According to MS0, yttrium lutetium aluminum oxide (Y2LuAlO) (P4/mmm, tetragonal) (at a pressure of 10 GPa) has a volume of 18.7 Å³ per atom.

According to DSH, magnesium mercury selenide (MgHg2Se3) (Cm, monoclinic) has a theoretical E_g of 1.27 eV.